Simulation summary

Q: What does r2SCAN meta-GGA give for the AlGaMn (001) surface (space group No. 38)?
A: The surface energy is 1.37 J/m2.

Q: What does r2SCAN meta-GGA give for the (010) surface of SiO2 (space group C2/m)?
A: The surface energy is 1.22 J/m2.
Measurements on SiO2 (amorphous) find a mean surface energy of 0.26 J/m² (siloxane (Si-O-Si) surface).

Task: estimate the r2SCAN meta-GGA result for the AlFe5Si4 (013) surface (space group No. 19).
Answer: surface energy 2.07 J/m2

Task: estimate the r2SCAN meta-GGA result for the (112) surface of Li2MnSiS4 (space group I-4).
Answer: surface energy 0.66 J/m2

Task: estimate the r2SCAN+rVV10 result for the (011) surface of TiAsTe (space group Immm).
Answer: surface energy 0.59 J/m2

Q: What does r2SCAN meta-GGA give for the In3Mn (102) surface (space group No. 136)?
A: The surface energy is 0.71 J/m2.

Q: What does r2SCAN meta-GGA give for the H3LiMg (02-21) surface (space group No. 161)?
A: The surface energy is 0.69 J/m2.

Q: What does r2SCAN meta-GGA give for the zirconium diphosphide (001) surface (space group No. 62)?
A: The surface energy is 1.36 J/m2.

Q: What does r2SCAN meta-GGA give for the (111) surface of LaPd2Al2 (space group P4/nmm)?
A: The surface energy is 1.30 J/m2.

Q: What does r2SCAN meta-GGA give for the Hf4Ni3P8 (113) surface (space group No. 115) (spin-unpolarized)?
A: The surface energy is 1.31 J/m2.

Q: What does r2SCAN meta-GGA give for the CuNaS2 (010) surface (space group No. 66) (remark: perhaps lowered by a distortion)?
A: The surface energy is 0.21 J/m2.

Q: What does r2SCAN+rVV10 give for the (130) surface of Ba2CdAs2 (space group Cmc21)?
A: The surface energy is 0.68 J/m2.

Task: estimate the r2SCAN+U result for the spinel manganous ferrite (100) surface (remark: may be polar).
Answer: surface energy 1.49 J/m2

Q: What does r2SCAN+rVV10 give for the As4Se8Si (210) surface (space group No. 216) (remark: perhaps lowered by a distortion)?
A: The surface energy is 0.29 J/m2.

Q: What does r2SCAN meta-GGA give for the CHf3Si (130) surface (space group No. 63)?
A: The surface energy is 1.93 J/m2.

Q: What does r2SCAN+rVV10 give for the Hg2S2TeZn (110) surface (space group No. 36)?
A: The surface energy is 0.33 J/m2.

Task: estimate the r2SCAN+rVV10 result for the I8In2Sr (111) surface (space group No. 12).
Answer: surface energy 0.17 J/m2

Q: What does r2SCAN+rVV10 give for the Cu2Te3 (20-1) surface (space group No. 12)?
A: The surface energy is 0.37 J/m2.

Task: estimate the r2SCAN+rVV10 result for the S6Sb3Y (201) surface (space group No. 11) (remark: perhaps lowered by a distortion).
Answer: surface energy 0.33 J/m2

Task: estimate the r2SCAN meta-GGA result for the yttrium thiophosphate (112) surface (space group No. 142).
Answer: surface energy 0.29 J/m2

Q: What does r2SCAN meta-GGA give for the Ca2O4Zr (110) surface (space group No. 55)?
A: The surface energy is 1.27 J/m2.

Task: estimate the r2SCAN meta-GGA result for the Cu2O5V (210) surface (space group No. 58) (remark: may be polar).
Answer: surface energy 0.58 J/m2

Q: What does r2SCAN+rVV10 give for the Cl2LiO4Sb3 (113) surface (space group No. 38)?
A: The surface energy is 0.59 J/m2.

Task: estimate the r2SCAN+rVV10 result for the chalcopyrite AuInTe2 (100) surface (remark: perhaps lowered by a distortion).
Answer: surface energy 0.31 J/m2

Q: What does r2SCAN meta-GGA give for the CeGaPd2Si (111) surface (space group No. 129)?
A: The surface energy is 1.35 J/m2.

Q: What does r2SCAN meta-GGA give for the (20-3) surface of Pd5P (space group C2/m)?
A: The surface energy is 1.32 J/m2.

Q: What does r2SCAN meta-GGA give for the Au2Sc2Sn (211) surface (space group No. 127)?
A: The surface energy is 1.17 J/m2.

Q: What does r2SCAN+U give for the beta-nickelous oxalate (010) surface?
A: The surface energy is 0.38 J/m2.

Q: What does r2SCAN meta-GGA give for the Ni2O9V4 (11-2) surface (space group No. 9)?
A: The surface energy is 1.31 J/m2.

Q: What does r2SCAN meta-GGA give for the Fe7Mn2 (10-10) surface (space group No. 164)?
A: The surface energy is 2.22 J/m2.

Task: estimate the r2SCAN meta-GGA result for the (11-21) surface of Fe4CoAl (space group P3m1).
Answer: surface energy 2.56 J/m2

Q: What does r2SCAN+rVV10 give for the I2S3Tl8 (111) surface (space group No. 12) (remark: perhaps lowered by a distortion)?
A: The surface energy is 0.23 J/m2.